{"formula": "Pt(111)-(2×2)-O (θ = 1/4, fcc sites)", "case": "surface Pt atom (bonded to H and 9 Pt; 1.1 Å below the adsorbate-free surface's top heavy atom) beside reacted pyridine (split into C5H4N (on O and Pt) and H (on Pt)), surface coverage 0.94 nm⁻²", "xc": "r2SCAN+rVV10", "remark": "other products may be lower", "Pt–H bond length [Å]": 1.54, "length of the shortest platinum–platinum bond [Å]": 2.72, "longest Pt–Pt bond length [Å]": 2.88}